LaCuOTe [P4/nmm] was studied in DFT-PBEsol, where its lowest optical phonon at the zone centre (negative if imaginary) equals 26.72 cm⁻¹.